Compound & Theory & Shortest Al–Cu bond length between adsorbate and surface [Å] & Shortest bond from adsorbate Al to surface Al [Å] & Shortest N–Al bond length between adsorbate and surface [Å] & d_max(Al-N) within the adsorbate [Å] & d_max(C-N) within the adsorbate [Å] \\
\hline
Al(N(CH3)2)3 adsorbed on Al/Cu-terminated θ-CuAl2(101) & rev-vdW-DF2 & 2.41 & 2.85 & 1.98 & 2.02 & 1.49 \\